First-principles data

Q: What does the filling of voids (a learned potential's choice of filling) give for OsV3 (space group #225) (element: N)?
A: The number of N atoms inserted per formula unit is 2.